Calculated properties

- tellurobismuthite (Bi2Te3), point defect Ag(Bi): DD-RSH-CAM + a hydrogenic model with r2SCAN's band mass (remark: spin-orbit coupling matters here, and is left out; less sure for a partly filled d or f shell; this method missed its lab check) transition level above valence band (0/-1) 0.00 eV, transition level below conduction band (0/-1) 0.70 eV, transition level above valence band (-1/-2) 0.00 eV, transition level below conduction band (-1/-2) 0.70 eV
- outward F diffusion at Mo(100), F coverage 10.1 atoms/nm² (8 per cell), most weakly bound atom moving from its most stable subsurface site (depth ≤ 2.15 Å) to its most stable surface site, the rest staying adsorbed: rev-vdW-DF2 (remark: not checked against measurements; a lower route may have been missed; the saddle leads to a state with another adatom moved) overall barrier (without zero-point energy) 0.00 eV, zero-point correction to the barrier -0.02 eV, rate prefactor (300 °C) 5.9e+12 s⁻¹
- a-SiO2 capped with 2.1 trimethylsiloxy and 2.1 OH groups per nm², intact adsorbed HfCl4, adsorbed at an areal density of 0.69/nm²: r2SCAN on r2SCAN+rVV10 geometries (remark: one small patch, and a learned potential made the glass; the surface is metastable, as it has a lower form) shift of the vacuum level by the adsorbate (relative to the adsorbate-free surface) 0.68 eV
- hydroxylated (0001) surface of wurtzite ZnO with 5.6 bridging OH groups per nm², C atom (bonded to 3 H and C; one of 2 alike) of intact adsorbed ZnEt2, adsorbed at an areal density of 0.92/nm²: r2SCAN ΔSCF on r2SCAN+rVV10 geometries (remark: not checked against measurements; the slab has an unscreened polarization field; at best metastable, as a reacted form is lower; a bond of the surface opens) core-level C 1s binding-energy shift (relative to C bonded to 3 H and C in gaseous ZnEt2) -2.13 eV, initial-state part of the C 1s shift (relative to C bonded to 3 H and C in gaseous ZnEt2) -0.80 eV, final-state (screening) part of the C 1s shift (relative to C bonded to 3 H and C in gaseous ZnEt2) -1.33 eV
- BAs (F-43m) with C on 3.12% of the As sites (1.1×10²¹ cm⁻³), periodic array of neutral dopants, at the undoped r2SCAN lattice, no spin-orbit coupling: r2SCAN (remark: not checked against measurements) shift of the valence band edge on doping (aligned at the host's cores) 0.072 eV, spectral weight kept by the valence band edge 98 %, share of the valence band edge on C 1.9 %, shift of the conduction band edge on doping (aligned at the host's cores) 0.068 eV, spectral weight kept by the conduction band edge 99 %, share of the conduction band edge on C 0.2 %
- rutile SnO2, (Al(Sn)–Sb(Sn)) defect complex, charge +1, spin 1/2, about C1 symmetry, nucleus: Sn with 6 O at 2.06 to 2.11 Å, 3.67 Å from the atom with the most spin: DD-PBE0 on HSE06 geometries net spin on the atom (in its Voronoi cell) -0.001 electrons
- monoclinic HfO2, point defect Rh(Hf), charge -2, spin 1/2, about C1 symmetry, nucleus: O with 2 Hf at 1.98 Å and 1 Rh at 2.20 Å, 2.2 Å from the atom with the most spin: DD-PBE0 on HSE06 geometries isotropic ¹⁷O hyperfine coupling a -61.4 MHz, axial ¹⁷O hyperfine coupling b (A∥ = a + 2b) -16.2 MHz, quadrupole coupling eQVzz/h of ¹⁷O -1.31 MHz, net spin on the atom (in its Voronoi cell) 0.096 electrons
- amorphous In-Ga-Zn oxide (In:Ga:Zn = 1:1:2), Zn atom (bonded to 4 O; 3.20 Å from the defect) at an O vacancy (charge +2; the missing O was bonded to 1 Ga and 3 Zn; nearest metals Zn at 2.2 Å, Zn at 2.3 Å, Zn at 2.3 Å, Ga at 2.7 Å and Zn at 3.2 Å): r2SCAN (remark: not checked against measurements; a learned potential made the glass; without the cell's charged background, about 0.2 eV higher per unit of positive charge; with the core hole its sign may differ) initial-state Zn 1s binding-energy shift (relative to its element's mean in the defect-free film) 0.35 eV, initial-state Zn 1s binding-energy shift (relative to the same atom without the defect) 0.21 eV
- bare InP(111)A(2×2) slab, neutral C atom on P's site, surface cell area 1.80 nm²: r2SCAN+rVV10 (remark: a carrier lies partly on the slab's underside; its electronic state is in doubt) Bader charge of the C atom (in the second atomic layer (a fourfold site)) -1.39 e
- amorphous Ga-Zn oxide (Ga:Zn = 5:1), 60 Ga atoms, defect-free, quenched sample 4: HSE06 on r2SCAN geometries (remark: such values missed their lab check; a learned potential made the glass) mean size of the quadrupole coupling C_Q of ⁷¹Ga (over all) 16.9 MHz, mean size of the quadrupole coupling C_Q of ⁷¹Ga (over the 31 bonded to 4 O) 18.5 MHz, mean size of the quadrupole coupling C_Q of ⁷¹Ga (over the 28 bonded to 5 O) 15.8 MHz
- cubic GaP, (Mg(Ga)–Zn(Ga)) defect complex, charge -1, spin 1/2, about Cs symmetry, nucleus: Zn with 4 P at 2.34 to 2.40 Å, part of the defect, 2.36 Å from the atom with the most spin: HSE06 (remark: probably depends on the cell's size; the isotropic part lacks core polarization) isotropic ⁶⁷Zn hyperfine coupling a -18.5 MHz, axial ⁶⁷Zn hyperfine coupling b (A∥ = a + 2b) 3.44 MHz
- Hf (P63/mmc), Cl trapped at a vacancy: r2SCAN+rVV10 on rescaled r2SCAN geometries (remark: not checked against measurements) log10 of the vacancies per host atom needed to trap half of the Cl (100 °C) -16.7, log10 of the vacancies per host atom needed to trap half of the Cl (400 °C) -9.8, log10 of the vacancies per host atom needed to trap half of the Cl (800 °C) -6.6
- orthorhombic nickel silicide NiSi (Pnma), point defect I(i), I on the Si site with the host atom pushed off it, p(HI) = p(H2) = 1 bar, assuming no compound formation: RPBE on rescaled r2SCAN geometries (remark: not checked against measurements; the lowest interstitial has a host atom off its site, which may take a high barrier to reach; the small cell strains the interstitial, raising its energy) log10 of the solubility in I atoms per host atom (100 °C) -94.8, log10 of the solubility in I atoms per host atom (400 °C) -54.9, log10 of the solubility in I atoms per host atom (800 °C) -36.3
- amorphous InGaZnO4 with 6.9 OH per nm², reaction O-H* + O-TaCl4* → (O)2TaCl3* + HCl (later ligand exchange; following O-H* + TaCl5 → O-TaCl4* + HCl; the grafted Ta is bonded to one O and one OH of the surface), 1.16 nm² cell: RPBE//r2SCAN+rVV10 (remark: r2SCAN+rVV10 missed its lab check on barriers; a lower path may exist; one patch of a glass that a learned potential made) activation barrier 0.70 eV, reverse barrier (from the adsorbed products) 0.27 eV, overall barrier (largest rise from any state to a later one, desorption included) 0.70 eV
- 6-layer stack of BN in Ab Ca Ab Bc Ca Ab stacking, sites labeled bottom to top, uppercase for anions and lowercase for cations: optB86b-vdW (remark: not checked against measurements) valence band maximum relative to the vacuum above -5.477 eV, conduction band minimum relative to the vacuum above -1.554 eV
- reaction Co(iPr-dad)2(g) + Si2H6(g) → CoSi2(s) + 2 iPr-dad(g) + 3 H2(g), iPr-dad: 1,4-diisopropyl-1,4-diazabutadiene: RPBE//rev-vdW-DF2 (remark: this method missed its lab check, putting depositions too far uphill) electronic reaction energy -1.80 eV, reaction free energy with each gas at 1 bar (200 °C) -3.80 eV, reaction free energy with each gas at 1 bar (300 °C) -4.18 eV, reaction free energy with each gas at 1 bar (400 °C) -4.56 eV
- cubic W (Pm-3n), gallium diffusion via vacancies, substitutional on the W site, paired with V_W: r2SCAN Bader charge of Ga (in the lowest state) -0.35 e, magnetic moment of Ga (in the lowest state) 0 μB, relaxation volume (in the lowest state) -8.7 Å³, shortest Ga-W distance (in the lowest state) 2.75 Å
- clean Ir(111), ordered monolayer of the phosphonic acid C18H39O3P (R-PO(OH)2 → RPO3H* + ½ H2, R = octadecyl), Γ = 4.49 molecules nm⁻², 2/cell: rev-vdW-DF2 (remark: not checked against measurements; a thicker slab probably binds a little more strongly; a proton has passed between the heads, so the equation gives their average form) reaction energy per molecule (from the uncoated surface and the gas, negative if favourable) -2.64 eV, reaction energy per area (from the uncoated surface and the gas, negative if favourable) -11.9 eV/nm²
- clean Cu(100), C atom (in C6H18N3Sn; bonded to 3 H and N; one of 6 alike) of reacted Sn(NMe2)4 (split into C6H18N3Sn (on Cu) and C2H6N (on Cu)), adsorbed at an areal density of 0.99/nm²: r2SCAN on r2SCAN+rVV10 geometries (remark: other products may be lower) Bader charge of C (ground state) 0.38 e, Bader charge of C (with the core hole, counting its charge) -0.75 e, adsorbate's gain of Bader electrons with the core hole (which overstates the charge transfer) 0.60, range of the initial-state C 1s shifts over the like atoms (highest less lowest) 0.41 eV
- gaseous WO2(OH)2, name: dihydroxodioxotungsten: binary-encounter-Bethe (BEB) theory on G0W0 levels//ωB97X-D3(BJ) (remark: not checked against measurements) peak total electron-impact ionization cross section 11.3 Å², electron energy at the peak of the ionization cross section 94 eV
- zinc-blende GaAs (F-43m), B on Ga's site next to a vacancy of Ga, charge -2, spin 1/2, about Cs symmetry, nucleus: As with 4 Ga at 2.45 to 2.48 Å, 3.97 Å from the atom with the most spin, mean of 2 alike: DD-PBE0 on HSE06 geometries (remark: the isotropic part lacks core polarization) isotropic ⁷⁵As hyperfine coupling a 18.7 MHz, axial ⁷⁵As hyperfine coupling b (A∥ = a + 2b) 17.0 MHz
- amorphous Ga-Zn-O with Ga:Zn = 1:1, O atom (neighbours Ga at 1.88 Å (which has 3 O), Ga at 1.92 Å (5 O), Zn at 1.99 Å (4 O); 1.79 Å from the defect) at an O vacancy with one H 4.0 Å away (charge -1; as H on metal; the missing O was bonded to 2 Ga and 2 Zn; the metals nearest to the vacant site are Ga at 1.3 Å, Zn at 1.8 Å, Zn at 2.1 Å, Zn at 3.2 Å and Zn at 3.4 Å): HSE06 on r2SCAN geometries (remark: such values missed their lab check; a learned potential made the glass; metals trap two of the electrons; the sign means little, as η is near 1) quadrupole coupling C_Q of ¹⁷O 4.42 MHz, field-gradient asymmetry η 0.91
- cubic diamond (C), vanadium at a substitutional site, charge 0, spin 1/2, about D2d symmetry, nucleus: C with 4 C at 1.50 to 1.56 Å, 2.58 Å from the atom with the most spin, mean of 8 alike: r2SCAN on HSE06 geometries (remark: in a test radical the isotropic part was over 25% off the all-electron value) isotropic ¹³C hyperfine coupling a 27.0 MHz, axial ¹³C hyperfine coupling b (A∥ = a + 2b) 1.89 MHz
- hexagonal La2O3, point defect Bi(La), N↑ − N↓ equivalent to 0 μB at q = +2 and 1 μB at q = +1: HISS + one-dimensional multiphonon theory with HSE06 coupling (remark: one charge is never the lowest (negative U); one vibration describes it poorly; other routes probably dominate; such values missed their lab check badly, and real capture can be far faster) direct multiphonon capture cross-section at 300 K (electron capture at charge +2) 2.1e-24 cm²
- 3C-SiC, point defect Mg(Si), N↑ − N↓ equivalent to 2 μB at q = 0 and 1 μB at q = -1: HISS + one-dimensional multiphonon theory with HSE06 coupling (remark: from an extrapolated curve; other routes probably dominate; such values missed their lab check badly, and real capture can be far faster) direct multiphonon capture cross-section at 300 K (electron capture at charge 0) 1.9e-22 cm², direct multiphonon capture cross-section at 300 K (hole capture at charge -1) 2.8e-15 cm²
- bixbyite In2O3 (Ia-3), (V(In)–V(O)) defect complex, indium site having 6 oxygen neighbours, mean distance 2.19 Å, excess of spin-up over spin-down worth 1 μB at charge +2 and 0 μB at charge +1: HISS + one-dimensional multiphonon theory with HSE06 coupling (remark: one charge is never the lowest (negative U); the host also self-traps holes; the repulsion is overstated; such values missed their lab check badly, and real capture can be far faster) direct multiphonon capture cross-section at 300 K (hole capture at charge +1) 1.9e-21 cm²
- a-InGaZnO (In:Ga:Zn = 3:2:1), In atom (bonded to 5 O; 2.64 Å from the defect) at interstitial H (charge -1; as a hydroxyl; nearest metals In at 2.6 Å, Ga at 2.6 Å, In at 2.6 Å, In at 2.6 Å and Ga at 2.9 Å): r2SCAN (remark: not checked against measurements; a learned potential made the glass; it may ionize in a larger cell; metals trap two of the electrons, and in HSE06 such forms are almost never as stable as charge +1; without the cell's charged background, about 0.2 eV higher per unit of positive charge; with the core hole its sign may differ) initial-state In 1s binding-energy shift (relative to its element's mean in the defect-free film) -0.05 eV, initial-state In 1s binding-energy shift (relative to the same atom without the defect) 0.08 eV
- gas-phase dissociative electron attachment e⁻ + PtHMe(cod) → PtHMe⁻ + cod, cod: 1,5-cyclooctadiene: ωB97M-V//ωB97X-D3(BJ) (remark: not checked against measurements) thermochemical threshold energy at 0 K 1.66 eV
- Zr in place of one Si atom in the top plane of the Si/Ti-terminated Ti5Si3(0001) surface: rev-vdW-DF2 (remark: this method missed its lab check on pure metals) substitution energy (Zr taken from solid Zr, Si returned to solid Si) 2.45 eV, segregation energy (from the like site 5.1 Å deep, negative if this site is favored) -1.37 eV
- amorphous In-Zn oxide (In:Zn = 1:5), O atom (bonded to 4 Zn; 2.86 Å from the defect) at an O vacancy holding one H (charge -1; as H on metal; the missing O was bonded to 2 In and 2 Zn; nearest metals Zn at 1.8 Å, In at 2.3 Å, In at 2.4 Å, Zn at 2.7 Å and Zn at 3.6 Å): r2SCAN (remark: not checked against measurements; a learned potential made the glass; it may ionize in a larger cell; metals trap two of the electrons, and in HSE06 such forms are almost never as stable as charge +1; without the cell's charged background, about 0.2 eV higher per unit of positive charge; with the core hole its sign may differ) initial-state O 1s binding-energy shift (relative to its element's mean in the defect-free film) 0.36 eV, initial-state O 1s binding-energy shift (relative to the same atom without the defect) 0.04 eV
- orthorhombic Si2CN4 (Aea2), point defect Bi(C), μi = μi(pure element) for every species: rev-vdW-DF2 with HSE06 band edges (remark: not converged with the cell's size; not checked against measurements) formation energy with Fermi level in mid gap 3.55 eV, most stable charge with Fermi level in mid gap -1 e
- originally adsorbate-free Si(111) in the (2×2) adatom/rest-atom reconstruction, with 11.7 I nm⁻² added by adsorption, surface unit cell of 1.53 nm²: r2SCAN+rVV10 (remark: a rebuilt layer, which a real surface needn't reach; from a provisional projection) mean I-Si ICOHP (added I bonded to 1 Si) -5.11 eV, mean I-Si bond order ICOBI (added I bonded to 1 Si) 0.91